ordered Zn0.4Cd0.6S0.6Te0.4 in C2 by DFT-PBEsol → hole conductivity effective mass (directional harmonic mean) 0.238 mₑ, modulus of rigidity (Hill average) 20.38 GPa, aggregate Young's modulus Y (VRH) 54.57 GPa, highest Γ-point phonon frequency of the simulation cell 291.8 1/cm, alloy formation enthalpy from the C2 parent compounds Zn5S3Te2 and Cd5S3Te2 7.411 meV/atom, Poisson's ratio (Hill) 0.339
Sr5MgO6 in C2/m by r²SCAN+D3(BJ)-ATM (remark: doubtful) → hole conductivity effective mass (directional harmonic mean) 0.923 mₑ